Zn$_3$Sb$_2$P$_4$ in No. 2, treated as non-magnetic
functional: r2SCAN+rVV10
energy of formation: -0.17 eV/atom

spinel Ni2CoO4 in Fd-3m
functional: r2SCAN+U
density: 5.81 g/cm³
energy above competing phases: 22 meV/atom
states at Fermi level: 0.31 per eV per atom

zinc-blende GaP in F-43m
functional: r2SCAN
density: 4.13 g/cm³
energy above competing phases: -459 meV/atom
cohesive energy: 3.64 eV/atom
experiment: density = 4.129 g/cm³ (300 K), cohesive energy = 163 kcal/mol

Sr$_3$LaMo$_3$O$_{12}$ in No. 2
functional: r2SCAN+U
largest atomic moment: 1.55 μB
magnetisation: 0.00 T
lead of parallel spins over the best other order: -27 meV per magnetic atom

Sr$_2$Fe$_3$RuSi$_4$ in No. 1
functional: r2SCAN
largest atomic moment: 2.51 μB
magnetisation: 0.00 T
size of the spin polarisation at Fermi level: 0.00 %

SrSc$_2$O$_2$ in No. 65
functional: r2SCAN
remark: the magnetic order is undecided
largest atomic moment: 0.11 μB
magnetisation: 0.03 T
size of the spin polarisation at Fermi level: 10 %

rock-salt ScN
functional: AFQMC on cohesion (with the RPA's size correction)
cohesive energy by AFQMC: 6.40 eV per atom
share of the cohesive energy that comes from correlation: 38 %
experiment: cohesive energy = 6.7 eV per atom (rock-salt)

YSe$_2$S in No. 63
functional: rev-vdW-DF2
volume: 21.9 Å³/atom